Simulation summary

compound	symmetry	functional	total magnetic moment per atom [μB per atom]
Cd23PtSe24	P-1, No. 2	HSE06	0.00